{"formula": "AlH(CH3)2 on the Al-precovered (3.9 atoms nm⁻²), Al/Ir-terminated IrAl(110) surface", "case": "slab cell with a surface area of 1.02 nm²", "xc": "RPBE//rev-vdW-DF2", "remark": "the same calculation in rev-vdW-DF2 missed its lab check on clean surfaces; it may split as it lands; a bond is so stretched that an adsorbate may be little more than its pieces; the clean surface was searched harder than the layer", "adsorption energy penalty vs. the clean surface (positive = weaker binding) [eV]": 0.66}
{"formula": "H2O2 adsorbed on Ir(111) already carrying 7.8 CO adsorbates per square nanometre", "case": "slab cell with a surface area of 1.03 nm²", "xc": "RPBE//rev-vdW-DF2", "remark": "the same calculation in rev-vdW-DF2 missed its lab check on clean surfaces; it binds differently on the clean surface", "adsorption energy penalty vs. the clean surface (positive = weaker binding) [eV]": 0.58}
{"formula": "CH3CHI* on Ru(0001) bearing 3.1 pre-adsorbed N,N′-dimethylacetamidinate (Me-amd) ligands per nm²", "case": "1.59 nm² cell, Me-amd: N,N'-dimethylacetamidinate", "xc": "rev-vdW-DF2", "remark": "this method missed its lab check on clean surfaces; the clean surface's cell may differ in width", "adsorption energy penalty vs. the clean surface (positive = weaker binding) [eV]": 0.74}
{"formula": "Si3H8 adsorbed on Si-terminated CoSi2(111) precovered with 2.7 Me-amd per nm²", "case": "1.49 nm² cell, Me-amd: N,N'-dimethylacetamidinate", "xc": "optB88-vdW//rev-vdW-DF2", "remark": "the same calculation in rev-vdW-DF2 missed its lab check on clean surfaces; the layer has a lower arrangement that the search missed; the clean surface's cell may differ in width", "adsorption energy penalty vs. the clean surface (positive = weaker binding) [eV]": -0.06}
{"formula": "AlH(CH3)2 on Al3Ti(110) with Al termination and an Cl precoverage of 10.0 per nm²", "case": "slab cell with a surface area of 1.4 nm²", "xc": "RPBE//rev-vdW-DF2", "remark": "the same calculation in rev-vdW-DF2 missed its lab check on clean surfaces; the surface itself rearranges; an adsorbed state may be short-lived; the layer has a lower arrangement that the search missed; may include a further rebuilding of the surface; it binds differently on the clean surface", "adsorption energy penalty vs. the clean surface (positive = weaker binding) [eV]": 0.38}
{"formula": "Mo(CH2CHCH2)Cp(CO)2 adsorbed on Mo(321) precovered with 6.6 CO per nm²", "case": "1.67 nm² cell", "xc": "optB88-vdW//rev-vdW-DF2", "remark": "the same calculation in rev-vdW-DF2 missed its lab check on clean surfaces; an adsorbate's ring lies on the surface, and has nearly left its metal; an adsorbed state may be short-lived", "adsorption energy penalty vs. the clean surface (positive = weaker binding) [eV]": 1.64}
{"formula": "SiHI2 adsorbed on Si-terminated TaSi2(10-12) precovered with 7.9 Br per nm²", "case": "1.53 nm² cell", "xc": "optB88-vdW//rev-vdW-DF2", "remark": "the same calculation in rev-vdW-DF2 missed its lab check on clean surfaces; the surface itself rearranges; an adsorbed state may be short-lived; the layer has a lower arrangement that the search missed; may include a further rebuilding of the surface", "adsorption energy penalty vs. the clean surface (positive = weaker binding) [eV]": 1.48}
{"formula": "Al(CH3)2Cl on the Al-precovered (16.4 atoms nm⁻²), Al/Sc-terminated Al3Sc(111) surface", "case": "slab cell with a surface area of 1.16 nm²", "xc": "r²SCAN+rVV10//rev-vdW-DF2", "remark": "the same calculation in rev-vdW-DF2 missed its lab check on clean surfaces; the surface itself rearranges; an adsorbed state may be short-lived; it binds differently on the clean surface", "adsorption energy penalty vs. the clean surface (positive = weaker binding) [eV]": 0.12}
{"formula": "O2 adsorbed on Rh(211) precovered with 5.6 Cl per nm²", "case": "1.07 nm² cell", "xc": "rev-vdW-DF2", "remark": "this method missed its lab check on clean surfaces; an adsorbed state may be short-lived; it may split as it lands", "adsorption energy penalty vs. the clean surface (positive = weaker binding) [eV]": 1.13}
{"formula": "Cu(acac)2 adsorbed on Al-terminated θ-CuAl2(001) precovered with 2.7 CH3CH(CH2)CH3 per nm²", "case": "1.83 nm² cell, acac: acetylacetonate", "xc": "optB88-vdW//rev-vdW-DF2", "remark": "the same calculation in rev-vdW-DF2 missed its lab check on clean surfaces; the surface itself rearranges; the layer rearranges into a higher form than its reference, and a lower one may exist; it may split as it lands; the search may have missed a lower arrangement of the layer; the clean surface was searched harder than the layer", "adsorption energy penalty vs. the clean surface (positive = weaker binding) [eV]": 0.05}
{"formula": "SiH3SiH2 adsorbed on Si-terminated tetragonal MoSi2(112) precovered with 2.4 (CH3)3CN per nm²", "case": "1.65 nm² cell", "xc": "r²SCAN+rVV10//rev-vdW-DF2", "remark": "the same calculation in rev-vdW-DF2 missed its lab check on clean surfaces; the clean surface's cell may differ in width", "adsorption energy penalty vs. the clean surface (positive = weaker binding) [eV]": 0.50}
{"formula": "SiH3CH3 adsorbed on Co/Si-terminated CoSi(100) precovered with 3.2 Me-amd per nm²", "case": "1.56 nm² cell, Me-amd: N,N'-dimethylacetamidinate", "xc": "optB88-vdW//rev-vdW-DF2", "remark": "the same calculation in rev-vdW-DF2 missed its lab check on clean surfaces; it may split as it lands; the layer has a lower arrangement that the search missed; the clean surface's cell may differ in width", "adsorption energy penalty vs. the clean surface (positive = weaker binding) [eV]": 0.57}
{"formula": "Ni(dmap)2 adsorbed on Al/Ni-terminated NiAl(110) precovered with 7.3 CH3 per nm²", "case": "1.64 nm² cell, dmap: 1-dimethylamino-2-propoxide", "xc": "RPBE//rev-vdW-DF2", "remark": "the same calculation in rev-vdW-DF2 missed its lab check on clean surfaces; it binds differently on the clean surface", "adsorption energy penalty vs. the clean surface (positive = weaker binding) [eV]": 0.66}
{"formula": "NiCp adsorbed on Si-terminated NiSi2(111) precovered with 15.6 Ni per nm²", "case": "1.15 nm² cell", "xc": "RPBE//rev-vdW-DF2", "remark": "the same calculation in rev-vdW-DF2 missed its lab check on clean surfaces; it binds differently on the clean surface", "adsorption energy penalty vs. the clean surface (positive = weaker binding) [eV]": 0.09}
{"formula": "SiH3Cl adsorbed on Si-terminated RhSi(011) (MnP type, axes b < a < c) carrying 12.6 preadsorbed Si per nm²", "case": "slab cell with a surface area of 1.58 nm²", "xc": "rev-vdW-DF2", "remark": "this method missed its lab check on clean surfaces; an adsorbed state may be short-lived; the search may have missed a lower arrangement of the layer; the clean surface was searched harder than the layer; it binds differently on the clean surface", "adsorption energy penalty vs. the clean surface (positive = weaker binding) [eV]": 0.26}
{"formula": "Ni(CH2CHCH2)2 on Ni-terminated δ-Ni2Si(100) (b < a < c setting) with 5.7 Cl nm⁻² preadsorbed", "case": "slab cell with a surface area of 1.05 nm²", "xc": "optB88-vdW//rev-vdW-DF2", "remark": "the same calculation in rev-vdW-DF2 missed its lab check on clean surfaces; it binds differently on the clean surface", "adsorption energy penalty vs. the clean surface (positive = weaker binding) [eV]": 1.23}
{"formula": "SiH2Cl2 adsorbed on Si-terminated C54-TiSi2(111) precovered with 3.9 (Cp) per nm²", "case": "slab cell with a surface area of 1.82 nm²", "xc": "r²SCAN+rVV10//rev-vdW-DF2", "remark": "the same calculation in rev-vdW-DF2 missed its lab check on clean surfaces; an adsorbed state may be short-lived; the layer has a lower arrangement that the search missed; the clean surface's cell may differ in width; it binds differently on the clean surface", "adsorption energy penalty vs. the clean surface (positive = weaker binding) [eV]": 0.10}
{"formula": "SiH3N(CH3)2 adsorbed on Ru/Si-terminated CsCl-type RuSi(110) precovered with 3.1 PF3 per nm²", "case": "0.97 nm² cell", "xc": "r²SCAN+rVV10//rev-vdW-DF2", "remark": "the same calculation in rev-vdW-DF2 missed its lab check on clean surfaces; it may split as it lands", "adsorption energy penalty vs. the clean surface (positive = weaker binding) [eV]": 0.60}